Formula	Case	Method	Remark	0 K thermochemical limit for the reaction [eV]
gas-phase dissociative electron attachment e⁻ + Ta(O)Me3 → TaMe3⁻ + O	-	B2GP-PLYP-D3(BJ)//ωB97X-D3(BJ)	not checked against measurements; a ground state's spin is unsure; spin-contaminated	8.64
the gas-phase dissociative ionization e⁻ + IrH2Cl → IrHCl⁺ + H + 2 e⁻	-	ωB97M-V//ωB97X-D3(BJ)	not checked against measurements	12.09
dissociative (e,2e) reaction of gas-phase POBr leading to neutral PBr and the O⁺ ion	-	ωB97M-V//ωB97X-D3(BJ)	not checked against measurements; unsure, as CCSD(T) disagrees	20.32
gas-phase ion-pair process e⁻ + Te(OH)2 → Te(OH)⁺ + OH⁻ + e⁻	-	ωB97M-V//ωB97X-D3(BJ)	not checked against measurements	9.72
the gas-phase dissociative ionization e⁻ + SiF3(NiPr2) → SiF3⁺ + NiPr2 + 2 e⁻	-	r2SCAN-D4//ωB97X-D3(BJ)	not checked against measurements	13.40
the gas-phase dissociative electron attachment e⁻ + InEtCl2 → InCl2⁻ + C2H5	-	r2SCAN-D4//ωB97X-D3(BJ)	not checked against measurements	-1.00
gas-phase dissociative electron attachment e⁻ + ZnMe(NEt2) → ZnMe⁻ + NEt2	-	ωB97M-V//ωB97X-D3(BJ)	not checked against measurements	2.25
e + Zn(SiCl3)Cl → Cl + Zn(SiCl3)+ + 2e (dissociative ionization, gas phase)	-	r2SCAN-D4//ωB97X-D3(BJ)	not checked against measurements	11.83
dissociative electron attachment to gas-phase HCl producing Cl⁻ and H	-	ωB97M-V//ωB97X-D3(BJ)	not checked against measurements	0.81
gas-phase ion-pair formation e⁻ + InCl2(SMe) → InCl(SMe)⁺ + Cl⁻ + e⁻	-	B2GP-PLYP-D3(BJ)//ωB97X-D3(BJ)	not checked against measurements	7.57
gas-phase dissociative electron attachment e⁻ + Si(O)Me2 → Si(O)Me⁻ + CH3	-	ωB97M-V//ωB97X-D3(BJ)	not checked against measurements	1.75
gas-phase dissociative ionization e⁻ + Ta(allyl)Cl4 → Ta(allyl)Cl3⁺ + Cl + 2 e⁻	-	PBE0-D3(BJ)//ωB97X-D3(BJ)	not checked against measurements	10.27
the gas-phase dissociative electron attachment e⁻ + Cu(NH2) → Cu⁻ + NH2	-	CCSD(T)//ωB97X-D3(BJ)	not checked against measurements	1.42
dissociative (e,2e) reaction of gas-phase CHBr2 leading to neutral CHBr and the Br⁺ ion	-	B2GP-PLYP-D3(BJ)//ωB97X-D3(BJ)	not checked against measurements; a ground state's spin is unsure	14.71
the gas-phase dissociative ionization e⁻ + GeMe3(OPh) → GeMe3⁺ + OPh + 2 e⁻	-	ωB97M-V//ωB97X-D3(BJ)	not checked against measurements	9.60
I⁻ formation from gaseous GeCl2I2 by electron-induced ion-pair dissociation, leaving GeCl2I⁺	-	ωB97M-V//ωB97X-D3(BJ)	not checked against measurements	7.56
gas-phase dissociative ionization e⁻ + GeMe(SiH3) → Ge(SiH3) + CH3⁺ + 2 e⁻	-	PBE0-D3(BJ)//ωB97X-D3(BJ)	not checked against measurements	12.59
the gas-phase dissociative ionization e⁻ + PH2Br → PHBr + H⁺ + 2 e⁻	-	CCSD(T)//ωB97X-D3(BJ)	not checked against measurements	16.86
gas-phase dissociative electron attachment e⁻ + NMe2Pr → (CH3)2NCH2CH2 + CH3⁻	parent molecule: N,N-dimethylpropylamine	r2SCAN-D4//ωB97X-D3(BJ)	not checked against measurements	3.51
gas-phase dissociative electron attachment e⁻ + BMe2(SiCl3) → BMe2 + SiCl3⁻	-	ωB97M-V//ωB97X-D3(BJ)	not checked against measurements	0.88
gas-phase DEA reaction SiHF2Cl + e⁻ → SiF2Cl + H⁻	-	PBE0-D3(BJ)//ωB97X-D3(BJ)	not checked against measurements	3.33
gas-phase DEA process e⁻ + Ir(OH) → Ir + OH⁻	-	CCSD(T)//ωB97X-D3(BJ)	not checked against measurements	1.58
the gas-phase dissociative ionization e⁻ + SiH(SiH3)2 → Si(SiH3)2 + H⁺ + 2 e⁻	-	B2GP-PLYP-D3(BJ)//ωB97X-D3(BJ)	not checked against measurements	16.65
the gas-phase dissociative ionization e⁻ + Si(OMe)3(OCH2CF3) → Si(OMe)3⁺ + OCH2CF3 + 2 e⁻	-	r2SCAN-D4//ωB97X-D3(BJ)	not checked against measurements	11.29
gas-phase DEA channel BCl3(thf) + e⁻ → BCl3⁻ + THF	thf: tetrahydrofuran	r2SCAN-D4//ωB97X-D3(BJ)	not checked against measurements	0.03
the gas-phase dissociative electron attachment e⁻ + HfF4(NH3) → HfF3(NH3) + F⁻	-	CCSD(T)//ωB97X-D3(BJ)	not checked against measurements	3.75
CFCl2⁻ + I dissociation channel of electron attachment to an isolated CFCl2I molecule	-	PBE0-D3(BJ)//ωB97X-D3(BJ)	not checked against measurements	-0.06
gas-phase DEA reaction CFBrI2 + e⁻ → CFI2 + Br⁻	-	B2GP-PLYP-D3(BJ)//ωB97X-D3(BJ)	not checked against measurements	-0.81
gas-phase ion-pair process e⁻ + Al(SiCl3)Cl2 → AlCl2⁺ + SiCl3⁻ + e⁻	-	B2GP-PLYP-D3(BJ)//ωB97X-D3(BJ)	not checked against measurements	7.95
gas-phase DEA reaction SiH3F + e⁻ → SiH2F + H⁻	-	CCSD(T)//ωB97X-D3(BJ)	not checked against measurements	3.29
gas-phase DEA reaction NbCl5(PH3) + e⁻ → NbCl4(PH3) + Cl⁻	-	B2GP-PLYP-D3(BJ)//ωB97X-D3(BJ)	not checked against measurements	-0.45
gas-phase dissociative ionization e⁻ + SnMe(OMe)3 → SnMe(OMe)2⁺ + OCH3 + 2 e⁻	-	PBE0-D3(BJ)//ωB97X-D3(BJ)	not checked against measurements	10.06